{"formula": "GaIn4AgSe8", "sg": "#111", "xc": "r2SCAN+rVV10", "energy separation between the two highest valence bands [eV]": 0.00}
{"formula": "SrMgZn2F8", "sg": "Cmmm", "xc": "r²SCAN", "energy separation between the two highest valence bands [eV]": 0.00}